Relaxed structures from a DFT study of cleavage through a sheet of N on Si sites in the (001) plane of MoSi2 (I4/mmm); C11b structure, 2.44 N per nm² or 1 per 4 primitive cells of the plane, neutral cell, cut between atomic planes 1.33 Å apart, with Si outermost on both sides

They can include metastable forms, forms that only their symmetry keeps from distorting, and reference structures, such as a clean host or a free molecule. Many lattices were held, and may come from another functional. Learned potentials proposed many of the starting structures, and made any amorphous part.

A slab (12 Mo, 1 N and 23 Si atoms), relaxed in r2SCAN with the first 12 atoms held:
36
Lattice="6.4041 0 0 0 6.4041 0 0 0 22.9" pbc="T T F"
Si 1.602 1.6 10.159
Si 4.804 1.6 10.159
Si 1.602 4.802 10.159
Si 4.804 4.802 10.159
Mo 0.001 -0.001 11.446
Mo 3.203 -0.001 11.446
Mo 0.001 3.201 11.446
Mo 3.203 3.201 11.446
Si 1.602 1.6 12.734
Si 4.804 1.6 12.734
Si 1.602 4.802 12.734
Si 4.804 4.802 12.734
Si 0.001 -0.001 6.348
Si 3.203 -0.001 6.347
Si 0.001 3.201 6.347
Si 3.203 3.201 6.342
Mo 1.602 1.6 7.582
Mo 4.804 1.6 7.582
Mo 1.602 4.803 7.582
Mo 4.804 4.803 7.582
Si 0.001 -0.001 8.838
Si 3.203 -0.001 8.838
Si 0.001 3.201 8.838
Si 3.203 3.201 8.833
Si 3.203 3.201 13.928
Si 0.001 -0.001 14.036
Si 3.203 -0.001 14.044
Si 0.001 3.201 14.044
Mo 1.642 1.641 15.327
Mo 4.764 1.641 15.327
Mo 1.642 4.762 15.327
Mo 4.764 4.762 15.327
N 3.203 3.201 15.751
Si 0.001 -0.001 16.549
Si 3.203 -0.001 16.615
Si 0.001 3.201 16.615

A periodic cell of the crystal with a sheet of the guest (12 Mo, 1 N and 23 Si atoms), relaxed in r2SCAN with its height free:
36
Lattice="6.4041 0 0 0 6.4041 0 -1.601 -1.601 11.7839" pbc="T T T"
Si -0.037 -0.037 0.695
Si 3.239 -0.037 0.694
Si -0.037 3.239 0.694
Si 3.238 3.238 0.693
Mo 1.602 1.602 1.966
Mo 4.803 1.601 2.013
Mo 1.601 4.803 2.013
Mo 4.802 4.802 2.073
Si 0.003 0.003 3.284
Si 3.199 0.003 3.285
Si 0.003 3.199 3.285
Si 3.198 3.198 3.281
Si 1.598 1.598 4.615
Si 4.806 1.598 4.624
Si 1.598 4.806 4.624
Si 4.806 4.806 4.609
Mo 0.003 0.003 5.915
Mo 3.198 0.003 5.928
Mo 0.003 3.198 5.928
Mo 3.199 3.199 5.907
Si 1.593 1.593 7.213
Si 4.811 1.592 7.21
Si 1.592 4.811 7.21
Si 4.813 4.813 7.204
Si 3.204 3.204 8.424
Si -0.001 -0.001 8.535
Si 3.203 -0.001 8.534
Si -0.001 3.203 8.534
Mo 1.613 1.613 9.845
Mo 4.792 1.612 9.845
Mo 1.612 4.792 9.845
Mo 4.791 4.791 9.846
N 3.202 3.202 10.224
Si 0.001 0.001 11.139
Si 3.203 0 11.189
Si 0 3.203 11.189
